hydroxylated anatase TiO2(001) surface (4.7 terminal OH/nm²), surface O atom (bonded to 2 Ti, and to O of the adsorbate; 2.0 Å below the adsorbate-free surface's top heavy atom) beside adsorbed atomic O, adsorbed at an areal density of 0.78/nm² by PBEsol ΔSCF on r²SCAN+rVV10 geometries (remark: the real surface's full reconstruction is left out; a bond of the surface opens; less sure, as electrons probably drifted into a level that the hole pulls down) → O 1s BE (vs. E_vac of the adsorbate-free surface, one-point calibration to experiment) 537.84 eV, O 1s core-level shift with respect to the substrate line 2.15 eV
hydroxylated α-Al2O3(0001) termination with 15.3 μ-OH/nm², surface O atom (bonded to H and 2 Al, and to Sn of the adsorbate; donating 2 H bonds to O; level with the adsorbate-free surface's top heavy atom) beside intact adsorbed SnCl2, adsorbed at an areal density of 0.73/nm² by PBEsol ΔSCF on r²SCAN+rVV10 geometries (remark: its lab check passed, but had no case like this) → O 1s BE (vs. E_vac of the adsorbate-free surface, one-point calibration to experiment) 536.07 eV, O 1s core-level shift with respect to the substrate line 1.73 eV
a-Si2N2O with 1.7 NH2/nm², 3.4 OH/nm² and 3.4 NH/nm², O atom (in O2; bonded to O, and to Si of the surface) of reacted O3 (split into O2 (on Si) and H2NO (with NH2 from the slab, with no bond to the surface)), adsorbed at an areal density of 0.85/nm² by r²SCAN ΔSCF on r²SCAN+rVV10 geometries (remark: its lab check passed, but had no case like this; one small patch, and a learned potential made the glass; the surface is metastable, as it has a lower form; other products may be lower) → O 1s BE (vs. E_vac of the adsorbate-free surface, one-point calibration to experiment) 538.03 eV, O 1s core-level shift with respect to the substrate line 1.68 eV, O 1s BE shift from the substrate line (initial-state part only) 1.71 eV, final-state term of ΔEB(O 1s) relative to the substrate peak -0.03 eV
hydroxylated β-Ga2O3(010) (5.8 terminal OH/nm², 5.8 bridging OH/nm²), surface O atom (bonded to H and Ga, and to Ga of the adsorbate; donating an H bond to O; 0.5 Å below the adsorbate-free surface's top heavy atom; one of 2 alike) beside the adsorbed product of the step O-H* + O-GaEt2* → (O)2GaEt* + C2H6 (earlier: GaEt3 binds at O-H and loses Et as C2H6), adsorbed at an areal density of 0.73/nm² by PBEsol ΔSCF on r²SCAN+rVV10 geometries (remark: its lab check passed, but had no case like this; the product may have lower forms) → O 1s BE (vs. E_vac of the adsorbate-free surface, one-point calibration to experiment) 536.31 eV, O 1s core-level shift with respect to the substrate line 0.54 eV
aminated monoclinic HfO2(001), with 3.8 bridging NH2 and 3.8 bridging OH per nm², O atom (in OH; bonded to H, and to 2 Hf of the surface) of reacted H2O (split into OH (on Hf) and H (on N)), coverage 0.95 per nm² by HSE06 ΔSCF on r²SCAN+rVV10 geometries (remark: its lab check passed, but had no case like this; the surface is metastable, as it has a lower form; other products may be lower) → O 1s BE (vs. E_vac of the adsorbate-free surface, one-point calibration to experiment) 535.88 eV, O 1s core-level shift with respect to the substrate line 1.19 eV
hydroxyl-covered hexagonal La2O3(0001) bearing 10.0 OH groups per square nanometer, surface O atom (bonded to 3 La, and to Al of the adsorbate; 0.3 Å below the adsorbate-free surface's top heavy atom) beside the adsorbed product of the step O-AlMeCl* + H2O → O-AlCl(OH)* + CH4 (earlier: AlMe2Cl monomer binds at O-H and loses Me as CH4), adsorbed at an areal density of 0.83/nm² by PBEsol ΔSCF on r²SCAN+rVV10 geometries (remark: its lab check passed, but had no case like this; one of several forms of this termination; the surface is metastable, as it has a lower form; the product may have lower forms; a little less sure, as it converged slowly) → O 1s BE (vs. E_vac of the adsorbate-free surface, one-point calibration to experiment) 532.98 eV
ZrO2(-111) (monoclinic, hydroxylated, bridging OH at 4.5 nm⁻²), surface O atom (bonded to 3 Zr, and to B of the adsorbate; 1.0 Å below the adsorbate-free surface's top heavy atom) beside the adsorbed product of the step O-H* + BCl3 → O-BCl2* + HCl, adsorbed at an areal density of 0.75/nm² by HSE06 ΔSCF on r²SCAN+rVV10 geometries (remark: its lab check passed, but had no case like this; the product may have lower forms) → O 1s BE (vs. E_vac of the adsorbate-free surface, one-point calibration to experiment) 535.66 eV, O 1s core-level shift with respect to the substrate line 1.02 eV
hydroxylated (111)-oriented slab of bixbyite In2O3 with 3.4 bridged OH groups per nm², O atom (in C9H21O3Ti; bonded to C and Ti, and to In of the surface; one of 2 alike) of the adsorbed product of the step O-H* + Ti(OiPr)4 → O-Ti(OiPr)3* + iPrOH, adsorbed at an areal density of 0.56/nm² by r²SCAN ΔSCF on r²SCAN+rVV10 geometries (remark: its lab check passed, but had no case like this; the product may have lower forms) → O 1s BE (vs. E_vac of the adsorbate-free surface, one-point calibration to experiment) 535.82 eV, O 1s core-level shift with respect to the substrate line 1.95 eV, O 1s BE shift from the substrate line (initial-state part only) 1.21 eV, final-state term of ΔEB(O 1s) relative to the substrate peak 0.74 eV
α-cristobalite SiO2(101) surface with 4.9 single silanol groups per nm², surface O atom (bonded to Si, and to Bi of the adsorbate; 0.4 Å below the adsorbate-free surface's top heavy atom) beside the adsorbed product of the step O-BiCl2* + Sb(SiMe3)3 → O-BiCl(Sb(SiMe3)2)* + SiMe3Cl (earlier: BiCl3 binds at O-H and loses Cl as HCl), adsorbed at an areal density of 0.61/nm² by r²SCAN ΔSCF on r²SCAN+rVV10 geometries (remark: its lab check passed, but had no case like this; the product may have lower forms; less sure, as electrons probably drifted into a level that the hole pulls down) → O 1s BE (vs. E_vac of the adsorbate-free surface, one-point calibration to experiment) 536.27 eV, O 1s core-level shift with respect to the substrate line -1.70 eV, final-state term of ΔEB(O 1s) relative to the substrate peak -1.04 eV
clean Cu2O(111) slab, surface O atom (bonded to 3 Cu, and to Al of the adsorbate; 0.4 Å below the adsorbate-free surface's top heavy atom) beside reacted AlMe3 (split into CH3Al (on O), CH3 (on O) and CH3CuO (with CuO from the slab, with no bond to the surface)), adsorbed at an areal density of 0.81/nm² by PBEsol ΔSCF on r²SCAN+rVV10 geometries (remark: its lab check passed, but had no case like this; another termination may be more stable; the surface is metastable, as it has a lower form; includes a rearrangement of the slab; other products may be lower) → O 1s BE (vs. E_vac of the adsorbate-free surface, one-point calibration to experiment) 535.94 eV, O 1s core-level shift with respect to the substrate line -0.07 eV
uncovered (110) face of molybdenum, O atom (bonded to C and Ti, and to Mo of the surface; one of 4 alike) of intact adsorbed Ti(OMe)4, adsorbed at an areal density of 0.89/nm² by RPBE ΔSCF on r²SCAN+rVV10 geometries (remark: its lab check passed, but had no case like this) → O 1s core-level binding energy relative to EF (calibrated against one experimental peak) 531.51 eV
W(001)/o-Hf0.5Zr0.5O2/W(001) capacitor, O atom (bonded to 2 Hf at 2.12 to 2.26 Å and 2 Zr at 2.17 to 2.23 Å; 3.6 Å from the defect's centre; 4.1 Å into the orthorhombic Hf0.5Zr0.5O2 from the electrode's outer plane that the polarization points towards) at interstitial H (1.4 Å outside the electrode's outer plane that the polarization points towards) in a stack by PBEsol ΔSCF on r²SCAN geometries (remark: atoms' shifts narrowly missed their lab check; one small model of the interface; the oxide's binding energies are probably too high) → Fermi-level-referenced O 1s binding energy (calibrated with one measured line) 531.39 eV
non-crystalline InGaZnO4 carrying 6.9 OH per nm² of surface, O atom (in C3H10NOSn; bonded to H and Sn, and to Ga of the surface) of the adsorbed product of the step O-SnMe(NMe2)2* + H2O → O-SnMe(NMe2)(OH)* + HNMe2 (earlier: SnMe(NMe2)3 binds at O-H and loses NMe2 as HNMe2), adsorbed at an areal density of 0.86/nm² by r²SCAN ΔSCF on r²SCAN+rVV10 geometries (remark: its lab check passed, but had no case like this; one small patch, and a learned potential made the glass; the surface is metastable, as it has a lower form; the product may have lower forms) → O 1s BE (vs. E_vac of the adsorbate-free surface, one-point calibration to experiment) 536.41 eV, O 1s core-level shift with respect to the substrate line 1.86 eV, O 1s BE shift from the substrate line (initial-state part only) 0.84 eV, final-state term of ΔEB(O 1s) relative to the substrate peak 1.02 eV
TiN(001)/m-ZrO2(010)/TiN(001) stack with 5.5 extra O atoms per nm², O atom (bonded to 2 Ti at 1.94 to 2.07 Å and 1 Zr at 2.01 Å; 2.7 Å from the defect's centre; 1.7 Å into the monoclinic ZrO2(010) from the electrode's outer plane) at F on O's site (2.0 Å into the monoclinic ZrO2(010) from the electrode's outer plane) in a stack by PBEsol ΔSCF on r²SCAN geometries (remark: atoms' shifts narrowly missed their lab check; one small model of the interface; the oxide's binding energies are probably too high) → Fermi-level-referenced O 1s binding energy (calibrated with one measured line) 529.97 eV
bare Ni(111), O atom (in ClMoO2; bonded to Mo, and to 2 Ni of the surface) of reacted MoO2Cl2 (split into ClMoO2 (on Ni) and Cl (on Ni)), coverage 1.20 per nm² by PBEsol ΔSCF on r²SCAN+rVV10 geometries (remark: its lab check passed, but had no case like this; other products may be lower) → O 1s core-level binding energy relative to EF (calibrated against one experimental peak) 530.50 eV
fully oxygen-covered TiN(111), with the O adatoms extending the N sublattice and a third of them carrying H, surface O atom (bonded to 3 Ti, and to Al of the adsorbate; level with the adsorbate-free surface's top heavy atom; one of 2 alike) beside the adsorbed product of the step O-H* + AlMe3 → O-AlMe2* + CH4, adsorbed at an areal density of 1.08/nm² by RPBE ΔSCF on r²SCAN+rVV10 geometries (remark: its lab check passed, but had no case like this; an idealized termination; the product may have lower forms) → O 1s core-level binding energy relative to EF (calibrated against one experimental peak) 530.73 eV
uncovered (111) face of aluminum, O atom (in C5H7CuO2; bonded to C, and to Al of the surface) of the adsorbed product of the step Cu(acac)2 → Cu(acac)* + acac*, adsorbed at an areal density of 0.91/nm² by RPBE ΔSCF on r²SCAN+rVV10 geometries (remark: its lab check passed, but had no case like this; the product may have lower forms) → O 1s core-level binding energy relative to EF (calibrated against one experimental peak) 531.89 eV
hydroxylated wurtzite ZnO(10-10), with 3.0 terminal OH, 3.0 bridging OH and 3.0 H2O per nm², surface O atom (bonded to H and Zn, and to Ti of the adsorbate; accepting an H bond from O; 0.1 Å above the adsorbate-free surface's top heavy atom) beside the adsorbed product of the step O-H* + TiCl4 → O-TiCl3* + HCl, coverage 0.75 per nm² by HSE06 ΔSCF on r²SCAN+rVV10 geometries (remark: its lab check passed, but had no case like this; the product may have lower forms) → O 1s BE (vs. E_vac of the adsorbate-free surface, one-point calibration to experiment) 536.46 eV, O 1s core-level shift with respect to the substrate line 1.51 eV
(2×2)-O_fcc/Ir(111) at θ_O = 0.25, surface O atom (bonded to Ir, and to Ti of the adsorbate; 0.8 Å above the adsorbate-free surface's top heavy atom) beside intact adsorbed TiI4, adsorbed at an areal density of 0.98/nm² by RPBE ΔSCF on r²SCAN+rVV10 geometries (remark: its lab check passed, but had no case like this; at best metastable, as a reacted form is lower; a bond of the surface opens) → O 1s core-level binding energy relative to EF (calibrated against one experimental peak) 529.51 eV
clean AlN(10-10) slab, O atom (in C4H10AlO; bonded to C and Al, and to Al of the surface) of reacted AlMe2(OiPr) (split into C4H10AlO (on Al and N) and CH3 (on Al)), adsorbed at an areal density of 0.59/nm² by HSE06 ΔSCF on r²SCAN+rVV10 geometries (remark: its lab check passed, but had no case like this; other products may be lower) → O 1s BE (vs. E_vac of the adsorbate-free surface, one-point calibration to experiment) 537.16 eV
metal-insulator-metal stack (amorphous HfO2, Ti3AlC(001) electrodes), O atom (bonded to 4 Hf at 2.03 to 2.81 Å; 3.4 Å from the defect's centre; 4.5 Å into the amorphous HfO2 from the electrode's outer plane) at N on O's site (1.6 Å into the amorphous HfO2 from the electrode's outer plane) in a stack by PBEsol ΔSCF on r²SCAN geometries (remark: atoms' shifts narrowly missed their lab check; one small model of the interface; the stack's own moments are left out; the oxide's binding energies are probably too high) → Fermi-level-referenced O 1s binding energy (calibrated with one measured line) 531.01 eV
bare Ru(0001), O atom (bonded to C and Hf, and to Ru of the surface; one of 3 alike) of intact adsorbed Hf(OEt)4, coverage 0.63 per nm² by r²SCAN ΔSCF on r²SCAN+rVV10 geometries (remark: its lab check passed, but had no case like this) → O 1s core-level binding energy relative to EF (calibrated against one experimental peak) 530.98 eV
non-crystalline Ta2O5 carrying 4.7 OH per nm² of surface, O atom (in C7H12NOZr; bonded to H and Zr; accepting an H bond from O) of the adsorbed product of the step O-Zr(C5H5)(NMe2)2* + H2O → O-Zr(C5H5)(NMe2)(OH)* + HNMe2 (earlier: ZrCp(NMe2)3 binds at O-H and loses NMe2 as HNMe2), adsorbed at an areal density of 0.79/nm² by HSE06 ΔSCF on r²SCAN+rVV10 geometries (remark: its lab check passed, but had no case like this; one small patch, and a learned potential made the glass; the surface is metastable, as it has a lower form; the product may have lower forms) → O 1s BE (vs. E_vac of the adsorbate-free surface, one-point calibration to experiment) 536.47 eV, O 1s core-level shift with respect to the substrate line 1.16 eV
monoclinic HfO2(001) between TaN(001) electrodes, O atom (bonded to 1 Al at 1.81 Å and 2 Hf at 1.96 to 2.12 Å; bonded to the added Al; 2.0 Å into the monoclinic HfO2(001) from the electrode's outer plane) at Al on Ta's site (0.3 Å outside the electrode's outer plane) in a stack by r²SCAN ΔSCF (remark: atoms' shifts narrowly missed their lab check; one small model of the interface; the stack has a lower, rebuilt form; includes a wider rearrangement of the stack; the oxide's binding energies are probably too high) → Fermi-level-referenced O 1s binding energy (calibrated with one measured line) 532.12 eV